Formula, Symmetry, Method, Ratio of bulk to shear moduli (K/G), Longitudinal elastic wave velocity (v_l) [km s⁻¹], Shear-wave speed c_s [km s⁻¹], v_m [km s⁻¹], Debye temperature θ_D [K], Amorphous limit of the lattice thermal conductivity [W m-1 K-1]
Bi17W3O34, P1, r2SCAN+U, 1.78, 3.16, 1.79, 1.99, 234, 0.59